Calculated properties

* Hf2WN [Immm]: N12 calculated band gap 0.0 eV
* Rb₃CsAs₄H₄ [P1, #1]: r²SCAN+D4 calculated band gap 0.7 eV
* Be₄Si₃CN₈ [C2, #5], -3.6% uniaxial strain parallel to [001]: DFT-PBEsol calculated band gap 3.5 eV
* ordered Ga₀.₄Al₀.₆Sb [I4̄m2, #119]: M06 calculated band gap 1.6 eV
* Cu [Fm-3m], +1% biaxial strain in the (110) plane: hybrid DFT (HSE06) calculated band gap 0.0 eV [experiment: unstrained Cu (Fm-3m): band gap = 0 eV (a metal, no gap)]
* AuHf₃ [Pm3̄n, #223]: rSCAN calculated band gap 0.0 eV
* In₂Ga₃P₄Sb [Imm2, #44]: hybrid DFT (HSE06) calculated band gap 0.8 eV
* 2H-NiBaO₃, +1.5% (101̄0) biaxial strain: HSE12s calculated band gap 3.5 eV